Computed values

| Formula | Symmetry | System | Theory | Remark | Result |
|---|---|---|---|---|---|
| MoHfO5 | No. 6 | -4.5% uniaxial strain along [100], other dimensions held | PBE | - | computed band gap 0.0 eV |
| CdAg7 | No. 65 | +1% biaxial strain in the (010) plane | GFN1-xTB (tight binding) | - | volume 19 Å³/atom |
| CdSnO3 | R32 | -3% biaxial strain in the (0001) plane | r²SCAN | doubtful | hole mass (harmonic mean over directions) 1.440 m_e |
| half-Heusler NiScSb | - | - | PBE | - | volume 19 Å³/atom |
| MoTiTe4 | No. 187 | +0.75% shear strain between [1-100] and [11-20] | r²SCAN | - | density of states within about 0.2 eV of the Fermi level 0.231 states/eV per atom |
| BiTaAs2O10 | No. 6 | - | PBEsol | - | computed band gap 0.0 eV |
| NiCo2Ru6Nb3 | No. 25 | - | PBE | - | density of states within about 0.4 eV of the Fermi level 1.022 states/eV per atom |
| InLaSrO4 | No. 107 | - | MACE-MPA-0 (machine-learned potential) | - | formation energy -2.6 eV/atom |